SnS2, two-dimensional structure, +4% uniaxial strain along the shortest lattice vector, other dimensions fixed
functional: DFT (PBE)
IP: 6.91 eV

InSe, sheet, +0.5% biaxial strain in its plane
functional: HSE06 hybrid DFT
IP: 6.43 eV